DFT results

a collision-limit estimate on CCSD(T)//PBE0-D3(BJ) run on gas-phase reaction SnMe2 → SnMe + Me (remark: not checked against measurements; spin-orbit coupling is treated only roughly) finished: log10 of an upper bound on the high-pressure rate constant in s⁻¹ at 200 °C = -8.0, log10 of an upper bound on the high-pressure rate constant in s⁻¹ at 300 °C = -3.6, log10 of an upper bound on the high-pressure rate constant in s⁻¹ at 400 °C = -0.5
DD-PBE0 on HSE06 geometries run on monoclinic ZnGaInO4 (space group P2/m), Hf–vacancy complex (Hf_In–V_In), Ga and Zn ordered in rows, charge -1, spin 1/2, on the In site with 6 O at a mean 2.19 Å and the In site with 6 O at a mean 2.19 Å, about C1 symmetry, nucleus: In with 6 O at 2.14 to 2.22 Å, 5.07 Å from the atom with the most spin (remark: the isotropic part lacks core polarization) finished: isotropic part of the ¹¹⁵In hyperfine interaction = -5.12 MHz, b(¹¹⁵In) (A∥ = a + 2b) = 0.25 MHz
r2SCAN+rVV10//rev-vdW-DF2 run on adsorbed SiH3 on the (111) surface of molybdenum, supercell area of 1.2 nm² finished: E_f per adsorbate at 0.8 nm⁻² (average, referenced to SiH4(g) and H2(g)) = -2.98 eV, E_f per adsorbate at 5.0 nm⁻² (average, referenced to SiH4(g) and H2(g)) = -3.29 eV, E_f per adsorbate at 5.8 nm⁻² (average, referenced to SiH4(g) and H2(g)) = -3.31 eV
BEEF-vdW on rescaled rev-vdW-DF2 geometries run on O in place of one Mo atom 0.6 Å below the Si-terminated Mo3Si(110) surface, O relaxes off the site (remark: the same calculation in rev-vdW-DF2 missed its lab check on pure metals; metastable, as the impurity lies lower away from the site) finished: formation energy of substitutional O on the Mo site relative to H2O(g) − H2(g) and Mo(s) = 2.03 eV, segregation energy relative to the equivalent site 4.1 Å below the surface (negative if this site is favored) = -0.97 eV